DFT results

At the SevenNet-l3i5 (machine-learned potential) level, La$_3$AlGa$_2$O$_9$ (No. 164) (remark: doubtful: the cell and its end members may not have kept one structure) shows an energy of mixing from LaAlO3 and LaGaO3 in the Pm-3m structure of 0.558 meV/atom.